Computed values

HSE run on ferroelectric orthorhombic HfO2, substitutional tantalum impurity at the hafnium site, -2 charge state, S = 1/2, symmetry close to C1 (remark: this charge is never the stable one; the electron may be partly the host's own) finished: integrated spin density summed over all Hf sites = 0.11 electrons, integrated spin density summed over all O sites = 0.25 electrons, integrated spin density summed over all Ta sites = 0.64 electrons
DD-PBE0 on HSE06 geometries run on zircon-type HfSiO4, substitutional nitrogen impurity at the oxygen site next to a substitutional yttrium impurity at the hafnium site, q = 0, S = 1, approx. Cs point group finished: integrated spin density summed over all Hf sites = -0.02 electrons, integrated spin density summed over all N sites = 1.70 electrons, integrated spin density summed over all O sites = 0.30 electrons, integrated spin density summed over all Si sites = 0.00 electrons, integrated spin density summed over all Y sites = 0.01 electrons
HSE run on HfZrO4 [Pc], substitutional tantalum impurity at the hafnium site next to an oxygen-site vacancy, ferroelectric orthorhombic phase with alternating (001) planes of Hf and Zr, q = -2, S = 1/2, at the O site neighboring 1 Hf and 2 Zr at 2.11 Å on average, near-C1 symmetry finished: integrated spin density summed over all Hf sites = 0.00 electrons, integrated spin density summed over all O sites = 0.20 electrons, integrated spin density summed over all Ta sites = 0.62 electrons, integrated spin density summed over all Zr sites = 0.17 electrons